First-principles data

Calculations on orthorhombic Pd₂Ca₂Ge (#43) with r²SCAN yield an integrated solar absorptance A_sol of an optically flat surface of 43 %, a plasmonic FOM (−Re ε/Im ε) at 633 nm of 0.36, a reflectance at 633 nm of 59 %, a visible light transmission (VLT) at 10 nm film thickness of 36 %, a polarization contrast in reflectance at 633 nm of 21 points and a middle principal plasma frequency normalised by the highest of 0.83.
Calculations on Sn3Sb2 (R-3m) with rev-vdW-DF2 yield a formation energy from the elements of -0.03 eV per atom.
Calculations on orthorhombic PtNa₂H₂ (#71) with r²SCAN yield a volume per atom of 13.8 Å³ per atom.
With r²SCAN, we obtain for CsGaSe2 (C2/c) a crystal density of 4.28 g/cc, an E_hull (compound itself excluded from the hull) of 13 meV atom⁻¹ and a cohesive energy E_c of 3.31 eV per atom.